{"formula": "NiTeO4", "sg": "Imma", "xc": "r²SCAN+U", "vibrational free energy at 50 K [meV atom⁻¹]": 72, "vibrational free energy at 100 K [meV atom⁻¹]": 71, "vibrational free energy at 200 K [meV atom⁻¹]": 63, "vibrational free energy at 298 K [meV atom⁻¹]": 49, "vibrational free energy at 600 K [meV atom⁻¹]": -29, "vibrational free energy at 1000 K [meV atom⁻¹]": -188}
{"formula": "Y3VO6", "sg": "Cmc21", "xc": "r²SCAN+U", "vibrational free energy at 50 K [meV atom⁻¹]": 61, "vibrational free energy at 100 K [meV atom⁻¹]": 59, "vibrational free energy at 200 K [meV atom⁻¹]": 51, "vibrational free energy at 298 K [meV atom⁻¹]": 34, "vibrational free energy at 600 K [meV atom⁻¹]": -55, "vibrational free energy at 1000 K [meV atom⁻¹]": -228}
{"formula": "Cs2Zn3O4", "sg": "Ibam", "xc": "DFT-r2SCAN", "vibrational free energy at 50 K [meV atom⁻¹]": 44, "vibrational free energy at 100 K [meV atom⁻¹]": 40, "vibrational free energy at 200 K [meV atom⁻¹]": 23, "vibrational free energy at 298 K [meV atom⁻¹]": -4, "vibrational free energy at 600 K [meV atom⁻¹]": -125, "vibrational free energy at 1000 K [meV atom⁻¹]": -344}
{"formula": "BaBi2O6", "sg": "Fddd", "xc": "DFT-r2SCAN", "vibrational free energy at 50 K [meV atom⁻¹]": 56, "vibrational free energy at 100 K [meV atom⁻¹]": 53, "vibrational free energy at 200 K [meV atom⁻¹]": 39, "vibrational free energy at 298 K [meV atom⁻¹]": 17, "vibrational free energy at 600 K [meV atom⁻¹]": -89, "vibrational free energy at 1000 K [meV atom⁻¹]": -285}
{"formula": "Pr3Si2O8Cl", "sg": "C2/c", "xc": "DFT-r2SCAN", "vibrational free energy at 50 K [meV atom⁻¹]": 73, "vibrational free energy at 100 K [meV atom⁻¹]": 71, "vibrational free energy at 200 K [meV atom⁻¹]": 61, "vibrational free energy at 298 K [meV atom⁻¹]": 43, "vibrational free energy at 600 K [meV atom⁻¹]": -45, "vibrational free energy at 1000 K [meV atom⁻¹]": -216}
{"formula": "CsAsOF4", "sg": "P21/c", "xc": "DFT-r2SCAN", "vibrational free energy at 50 K [meV atom⁻¹]": 59, "vibrational free energy at 100 K [meV atom⁻¹]": 55, "vibrational free energy at 200 K [meV atom⁻¹]": 39, "vibrational free energy at 298 K [meV atom⁻¹]": 15, "vibrational free energy at 600 K [meV atom⁻¹]": -94, "vibrational free energy at 1000 K [meV atom⁻¹]": -295}
{"formula": "AlCrMoO6", "sg": "P42nm", "xc": "r²SCAN+U", "vibrational free energy at 50 K [meV atom⁻¹]": 80, "vibrational free energy at 100 K [meV atom⁻¹]": 79, "vibrational free energy at 200 K [meV atom⁻¹]": 74, "vibrational free energy at 298 K [meV atom⁻¹]": 63, "vibrational free energy at 600 K [meV atom⁻¹]": -4, "vibrational free energy at 1000 K [meV atom⁻¹]": -148}
{"formula": "Ca2InRuO6", "sg": "P21/c", "xc": "DFT-r2SCAN", "vibrational free energy at 50 K [meV atom⁻¹]": 62, "vibrational free energy at 100 K [meV atom⁻¹]": 60, "vibrational free energy at 200 K [meV atom⁻¹]": 51, "vibrational free energy at 298 K [meV atom⁻¹]": 34, "vibrational free energy at 600 K [meV atom⁻¹]": -54, "vibrational free energy at 1000 K [meV atom⁻¹]": -228}